Calculations on the YAlN₂ (112̄0) surface (R3̄m, rhombohedral) (6.4 Å slab) with LDA yield a calculated smallest direct gap of 1.345 eV. With HSE06@PBE, we obtain for NaSnN (P6₃mc, hexagonal) a calculated smallest direct gap of 2.208 eV. In the lab, bulk Ga2O3 (α (corundum), R-3c) shows a smallest direct gap of 5.3 eV. With rVV10, we obtain for the alpha-gallium oxide (0001) surface (R3̄c, rhombohedral) (4.5 Å slab) a calculated smallest direct gap of 2.285 eV. With HSE06@PBE, we obtain for ordered Sn₀.₂₅Si₀.₇₅C (P3m1, trigonal) a calculated smallest direct gap of 3.592 eV.